Simulation summary

| crystal | space group | system | theory | mean relative phonon linewidth at 300 K (BTE, machine-learning potential, one element's mass changed) [%] | relative coherence contribution to the lattice thermal conductivity at 300 K (BTE, machine-learned potential, mass of one element modified) [%] | relative contribution of four-phonon processes to the scattering of heat-carrying modes at 300 K, from the Boltzmann transport equation with a machine-learned potential and one element's atomic mass modified [%] | phonon mean free path at 50% cumulative lattice thermal conductivity at 300 K (BTE, machine-learning potential, one element's mass changed) [nm] |
|---|---|---|---|---|---|---|---|
| CsPuO₄ | P2₁/c | temperature: 300, mass of: Cs, mass: 204.0 | Boltzmann equation in PET-OMat, on a structure that the potential relaxed and DFT didn't, with Cs's mass set to 204 | 4.03 | 24.26 | 18.5 | 1.8 |